rutile SnO2 (P42/mnm), interstitial H, charge +1, no free-carrier scattering, 1e20 defects/cm³, averaged over directions by PBEsol (partly with r²SCAN force constants) + T-matrix and Boltzmann transport (remark: the same calculation in r2SCAN missed its lab check on dopants that give free carriers; the defect's scattering is probably a little low) -> loss of lattice thermal conductivity (LTC) at 300 K 12 %, additional thermal resistivity at 300 K 3.5 m K/kW
fluorinated monoclinic HfO2(-111), with 18.3 F per nm², O atom (bonded to Mo) of intact adsorbed MoO2Cl2, coverage 0.76 per nm² by PBEsol ΔSCF on r²SCAN+rVV10 geometries (remark: not checked against measurements; the surface is metastable, as it has a lower form; a bond of the surface opens) -> ΔEB(O 1s) relative to Mo-bonded O in MoO2Cl2 gas 0.07 eV
GaN(0001), with NH2 on three in four of the top Ga atoms and NH3 on the rest, band of the antisymmetric N-H stretch of weakly hydrogen-bonded NH2 bonded to Ga (the lower in wavenumber of 2 such; 3 modes per cell), 1.0 nm² cell by rev-vdW-DF2 (remark: the slab has an unscreened polarization field) -> d_avg of the bonds involved in the stretching mode 1.027 angstrom
amorphous oxide of Ga and Zn in the atomic ratio 5:1, O atom (bonded to 1 Ga and 3 Zn; 3.81 Å from the defect) at interstitial H (charge -1; as H on metal; nearest metals Ga at 1.6 Å, Ga at 2.4 Å, Ga at 2.9 Å, Ga at 3.0 Å and Zn at 3.1 Å) by r2SCAN (remark: not checked against measurements; a learned potential made the glass; usually not the lowest form at this charge; without the cell's charged background, about 0.2 eV higher per unit of positive charge; with the core hole its sign may differ) -> initial-state O 1s core-level binding energy shift relative to the O average in the defect-free film 0.11 eV, initial-state O 1s core-level shift (CLS) from the same atom's binding energy in the pristine structure 0.02 eV
the reaction Mo(C6H6)* → Mo* + C6H6* on Mo(110) precovered with 4.5 CN per nm², 1.12 nm² cell by RPBE//rev-vdW-DF2 (remark: the layer rearranges into a higher form than its reference, and a lower one may exist; the clean surface was searched harder than the layer; only an estimate, as no saddle converged; it binds differently on the clean surface) -> ΔETS relative to the clean surface (gas-phase reference for both) 1.77 eV
polar orthorhombic (Pca21) Hf0.5Zr0.5O2 with Sc on 12.5% of the cation sites and compensating vacancies on 3.12% of the O sites, (001) film, εxx = εyy = +2%, single SQS cell (Hf14Zr14Sc4O62) by PBEsol (remark: not checked against measurements) -> a-axis lattice constant 5.313 angstrom, b lattice parameter 5.138 angstrom, c-axis lattice parameter 5.019 angstrom
gaseous PI2, name: phosphorus diiodide by ωB97X-D3(BJ) -> harmonic vibrational wavenumber (mode 1 of 3, in increasing order) 97 cm-1, harmonic vibrational wavenumber (mode 2 of 3, in increasing order) 375 cm-1, harmonic vibrational wavenumber (mode 3 of 3, in increasing order) 389 cm-1
amorphous oxide of In and Zn in the atomic ratio 2:1, O atom (bonded to 3 In and 1 Zn; 3.23 Å from the defect) at interstitial H (charge -1; as H on metal; nearest metals In at 1.9 Å, In at 2.1 Å, In at 3.6 Å, In at 3.7 Å and In at 3.8 Å) by LAK on r²SCAN geometries (remark: such values missed their lab check; a learned potential made the glass; usually not the lowest form at this charge) -> ¹⁷O C_Q 1.10 MHz